First-principles data

Crystal	Case	Functional	Remark	Shift in adsorption energy vs. the clean surface (positive if weaker) [eV]
Ti(CH3CH(CH3)O)4 adsorbed on Si-terminated C54-TiSi2(111) precovered with 8.8 Si per nm²	1.82 nm² cell	r2SCAN+rVV10//rev-vdW-DF2	the same calculation in rev-vdW-DF2 missed its lab check on clean surfaces; the search may have missed a lower arrangement of the layer; it binds differently on the clean surface	0.11
CH3CH2O* on PhEt-covered Ru(0001) (1.3 PhEt nm⁻²)	1.59 nm² cell, PhEt: ethylbenzene	r2SCAN+rVV10//rev-vdW-DF2	the same calculation in rev-vdW-DF2 missed its lab check on clean surfaces; the clean surface's cell may differ in width	0.22
atomic O adsorbed on Ir(111) precovered with 1.9 (MeCp) per nm²	1.61 nm² cell	RPBE//rev-vdW-DF2	the same calculation in rev-vdW-DF2 missed its lab check on clean surfaces; the clean surface's cell may differ in width	0.11
NiCp adsorbed on Al/Ni-terminated NiAl(110) precovered with 0.6 Ni(Cp) per nm²	1.64 nm² cell	optB88-vdW//rev-vdW-DF2	the same calculation in rev-vdW-DF2 missed its lab check on clean surfaces; the clean surface's cell may differ in width	0.05
acac adsorbed on Si-terminated CoSi2(111) precovered with 4.0 Si per nm²	1.49 nm² cell, acac: acetylacetonate	RPBE//rev-vdW-DF2	the same calculation in rev-vdW-DF2 missed its lab check on clean surfaces; the surface itself rearranges; the clean surface's cell may differ in width	-0.45
MoCl4 on Si/Mo(110) at an Si precoverage of 10.7 atoms/nm²	1.12 nm² cell	optB88-vdW//rev-vdW-DF2	the same calculation in rev-vdW-DF2 missed its lab check on clean surfaces; an adsorbed state may be short-lived; it may split as it lands	3.39
Cu(acac)2 adsorbed on Al-terminated θ-CuAl2(001) precovered with 5.5 CH3 per nm²	1.83 nm² cell, acac: acetylacetonate	RPBE//rev-vdW-DF2	the same calculation in rev-vdW-DF2 missed its lab check on clean surfaces; a bond is so stretched that an adsorbate may be little more than its pieces; the layer rearranges into a higher form than its reference, and a lower one may exist; it may split as it lands	2.30
N(CH3)3 on AlF-precovered Rh(111) (11.9 AlF/nm²)	1.01 nm² cell	RPBE//rev-vdW-DF2	the same calculation in rev-vdW-DF2 missed its lab check on clean surfaces; the search may have missed a lower arrangement of the layer; it binds differently on the clean surface	0.21
CO adsorbate on a tetragonal MoSi2(112) slab with Si termination and a pre-existing Si adlayer of 15.7 atoms/nm²	1.65 nm² cell	optB88-vdW//rev-vdW-DF2	the same calculation in rev-vdW-DF2 missed its lab check on clean surfaces; the surface itself rearranges; the layer rearranges into a lower form than its reference; the search may have missed a lower arrangement of the layer; the layer is metastable; the clean surface's cell may differ in width	-0.72
HCl(ads) on (Al,Sc)-terminated Al3Sc(111) with Cl preadsorbed at 8.6 nm⁻²	1.16 nm² cell	rev-vdW-DF2	this method missed its lab check on clean surfaces; an adsorbed state may be short-lived; it binds differently on the clean surface	0.18
SiH2Cl2 on Ni/Si-terminated NiSi(111) with preadsorbed acac (1.9 nm⁻²)	1.54 nm² cell, acac: acetylacetonate	rev-vdW-DF2	this method missed its lab check on clean surfaces; the clean surface's cell may differ in width; it binds differently on the clean surface	-0.12